Simulation summary

| compound | system | method | remark | quadrupole coupling C_Q of ¹⁷O [MHz] |
|---|---|---|---|---|
| low-density a-InGaZnO$_{4}$ (ρ = 5.53 g/cm³) | O atom (bonded to 1 In, 1 Ga and 2 Zn; 3.31 Å from the defect) at an O vacancy holding two H (charge 0; as two H on metals; the missing O was bonded to 3 In and 1 Ga; nearest metals Ga at 1.9 Å, In at 2.3 Å, In at 2.4 Å, In at 2.8 Å and In at 3.6 Å) | LAK on r2SCAN geometries | such values missed their lab check; a learned potential made the glass; includes a lasting rearrangement of the glass | 3.30 |